Simulation summary

a free-standing (-111) film of 6 cation layers cut from monoclinic (P21/c) ZrO2, bare, doped with 2 Al for Zr and 1 O vacancy per 44 Å² cell, dopants in the second cation layer by r²SCAN on r²SCAN+rVV10 geometries (remark: the same calculation in r2SCAN+rVV10 missed its lab check; the doped film is only metastable with the dopants in the middle) → segregation energy from the film's middle (negative if favorable) -0.398 eV per Al